DFT results

With r2SCAN, we obtain for monoclinic Ni5Pd3B4 (Cm, #8) an average bond length from Pd to its 3 closest atoms of 2.184 Å and an average bond length from Ni to its 3 closest atoms of 2.046 Å.
Calculations on orthorhombic TiW2Al9 (Fmmm, #69) with HSE06 yield an enthalpy of formation of -0.27 eV/atom.
Calculations on a neutral V_Au center in cubic Nb6RhAu (Pm-3, #200) (32-site supercell, all Δμ = 0 relative to the elemental phases) with HSE06 (remark: doubtful: it includes the strain energy of another functional's geometry) yield a formation energy of 3.84 eV.
With MACE-MPA-0 (machine-learned potential), we obtain for ScHf2Si2 (P4/mbm) a polycrystalline shear modulus in the Voigt-Reuss-Hill approximation of 88.57 GPa, a Hill-averaged Young's modulus of 212.9 GPa, an elastic tensor component C11 of 236.6 GPa, an elastic tensor component C12 of 51.84 GPa, an elastic tensor component C13 of 81.38 GPa and an elastic tensor component C33 of 171.8 GPa.
With r2SCAN+rVV10, we obtain for a neutral V_Si center (next to 4 Ge) in orthorhombic Si4CGe3 (Pmm2, #25) (32-site supercell, all Δμ = 0 relative to the elemental phases) a formation energy of 2.21 eV.
Calculations on tetragonal LaNiGeN(100) surface (P4/nmm, #129) (7.6 Å thick film) with HSE06 yield a N(E) within ~0.2 eV of EF of 0.409 states/eV per atom.
Calculations on a sheet of ScIn2Se4 (R-3m) (2 layers) with r2SCAN+D3(BJ) yield a N(E) within ~0.2 eV of EF of 0.520 states/eV per atom.
Calculations on a neutral V_P center (site 2 of 2) in monoclinic In2PAs (Cc, #9) (32-site supercell, all Δμ = 0 relative to the elemental phases) with r2SCAN yield a formation energy of 2.84 eV.
Calculations on rhombohedral SrCuBi(11-20) surface (R3m, #160) (9.1 Å thick film) with HSE06 yield an electron affinity (EA) of 3.11 eV.
Calculations on a neutral V_Co center (site 2 of 2) in tetragonal Co3CuAl4 (P4/mmm, #123) (32-site supercell, all Δμ = 0 relative to the elemental phases) with LDA (remark: doubtful: it includes the strain energy of another functional's geometry) yield a formation energy of 1.48 eV.
Calculations on tetragonal KCaAs(100) surface (P4/nmm, #129) (10.1 Å thick film) with TASK yield a calculated Eg (direct) of 2.669 eV.
Calculations on monoclinic Ag3MnF7 (Cm, #8) with PBEsol yield a volume of 13.8 A^3/atom.
Calculations on cubic Ni4CuSe8(001) surface (F-43m, #216) (14.8 Å thick film) with rev-vdW-DF2 yield a N(E) within ~0.2 eV of EF of 0.607 states/eV per atom.
Calculations on a Ti_Y center (next to 3 Ca, 12 Mg and 1 Y) in trigonal CaMg8Y3 (P3m1, #156) (1-in-9 replacement) with r2SCAN yield a substitutional energy of 1.45 eV.
Calculations on orthorhombic Ta3WMo4Ru4Pt4 (Immm, #71) with r2SCAN yield a crystallographic density Dx of 15.65 g/cm3, an avg. NN distance rNN of 2.751 Å, a lattice parameter a of 7.817 Å, a b lattice parameter of 7.868 Å, a c-axis lattice parameter of 7.919 Å and an average bond length from W to its 12 closest atoms of 2.758 Å.
With PBEsol, we obtain for monoclinic PbCdSn2Se4 (C2/m, #12) a bulk modulus of 57 GPa.
With HISS, we obtain for orthorhombic Ni5In3Sn2(010) surface (Cmcm, #63) (12.7 Å thick film) a vacuum work function of 4.65 eV.
Calculations on a Hf_Nb center in tetragonal NbMo3 (P4/mmm, #123) (1-in-8 replacement) with PBEsol yield a substitutional energy of 0.17 eV.
Calculations on a neutral V_Cu center (next to 3 Ag, 5 Co and 4 Cu) in monoclinic Co3Ag2Cu3 (Cm, #8) (24-site supercell, all Δμ = 0 relative to the elemental phases) with MACE-MPA-0 (machine-learned potential) yield a formation energy of 1.02 eV.
With r2SCAN, we obtain for orthorhombic ScGa2N3(010) surface (Cmc21, #36) (8.6 Å thick film) an E_vac − E_VBM of 5.50 eV.
With r2SCAN, we obtain for a Cu_Pd center in orthorhombic Ba5Pd2Sn (Fmmm, #69) (1-in-8 replacement) a lattice parameter a of 12.34 Å, a b lattice parameter of 12.40 Å, a c-axis lattice parameter of 16.00 Å, a mean separation between the doped site and its nearest neighbour (NN) of 2.596 Å and a relative change in mean atomic volume of 0.575 %.
Calculations on orthorhombic Ti2N2S(010) surface (Cmc21, #36) (11.8 Å thick film) with HSE06 yield an electron affinity (EA) of 4.03 eV.
With r2SCAN+SOC, we obtain for a Cd_Au center in rhombohedral Ni2AuSn4 (R-3m, #166) (1-in-4 replacement) (remark: doubtful: it includes the strain energy of another functional's geometry) a substitutional energy of 0.65 eV.
With LAK, we obtain for orthorhombic Mg3SiGe (Pmc21, #26) (remark: doubtful: it includes the strain energy of another functional's geometry) an enthalpy of formation of 0.01 eV/atom.